PrInTe2 (R-3m, #166) by hybrid DFT (HSE06) (remark: 4f levels left out) => theoretical smallest direct gap 1.14 eV
L12 TaCo3 (Pm-3m), (111) surface by DFT (r2SCAN) => surface energy 2.60 J/m²
Ba3IrO6 (C2/m, #12) by hybrid DFT (HSE06) => theoretical energy band gap 1.95 eV
AgAlSeS (Pmm2, #25) by r²SCAN+rVV10 => net magnetization 0.00 Bohr magnetons per atom
CuMg2GaS4 (I-4, #82) by AFQMC on cohesion (with the RPA's size correction) => cohesive energy from auxiliary-field quantum Monte Carlo 3.93 eV/atom, correlation share of E_coh 35 %
YTi4N6 (Cmcm, #63) by DFT (r2SCAN) => theoretical energy band gap 0.00 eV
Bi3Te2Se (P-3m1, #164) by rev-vdW-DF2 => ΔH_f -0.24 eV/atom
V (Im-3m, #229) by DFT (r2SCAN) => shear modulus 30 GPa, Young modulus 86 GPa [lab value: shear modulus 46.7 GPa (A2), Young's modulus 131 GPa (bcc, average modulus)]
CaPb3Se4 (Cmmm, #65) by hybrid DFT (HSE06) => theoretical energy band gap 0.96 eV
LuAgGe (P-62m, #189) by DFT (r2SCAN) => bulk modulus B_0 98 GPa
Mn2Co2Al7 (C2/m, #12) by DFT (r2SCAN) => bulk modulus B_0 122 GPa
YPdGa (Pnma, #62) by DFT (r2SCAN) => average volume per atom 19.6 Å³ per atom
Co9FeO20 (P-1, #2) by r²SCAN+U+rVV10 => average volume per atom 10.0 Å³ per atom
Zr3N (P6322) by DFT (r2SCAN) => ρ 6.52 g/cm^3, E_compound − E_competing phases -3 meV/atom, cohesive energy E_c 6.50 eV/atom, density of states at the Fermi level 0.39 per eV per atom
ZnAlSbTe (R3m, #160) by DFT (r2SCAN) => theoretical energy band gap 1.62 eV
BaMg3TiN4 (Cm, #8) by DFT (r2SCAN) => average volume per atom 13.9 Å³ per atom